Calculated properties

At the HSE06 level, GePd5Zr (space group P4/mmm, no. 123) shows a calculated band gap of 0.00 eV.
At the r2SCAN level, AcO3PdRb (space group C2/m, no. 12) shows an elastic constant (C46) of 0.4 GPa.
According to r2SCAN, Co2ScZr2 (space group P4/mbm, no. 127) has a unscreened plasma energy of free electrons of 2.31 eV, a least unscreened plasma energy over polarisations of 1.98 eV, a lowest plasmon of 16.04 eV, a plasmonic quality −ε1/ε2 at 633 nm of 0.05, a sunlight absorbed by an opaque piece of 41 % and a daylight through a 10 nm film of 20 %.
According to r2SCAN, LaCoGa4 (space group Cmcm) has an electrons per atom (filled shells, La 5d) of 2.4, a band centre from the Fermi level (filled shells, La 5d) of -2.60 eV, an electrons per atom (filled shells, La 4f) of 0.2, a band centre from the Fermi level (filled shells, La 4f) of -1.58 eV, an electrons per atom (filled shells, Co 3d) of 8.0 and a band centre from the Fermi level (filled shells, Co 3d) of -1.47 eV.